When an isolated Rh adatom on the bare GaAs(110) surface is calculated with r2SCAN+rVV10 (remark: this method missed its lab check on barriers; it lies within the top layers, so is no ordinary adatom; the saddle lies beneath the surface), the activation energy for surface diffusion by hopping, second-lowest-barrier direction is 1.234 eV.